Simulation summary

According to MS0, Pb3SSe2 [C2/m] (C2/m atomic arrangement) (remark: doubtful: it includes the strain energy of another functional's geometry) has an energy difference ΔE with respect to the C2/c ordered configuration of -0.889 meV per atom.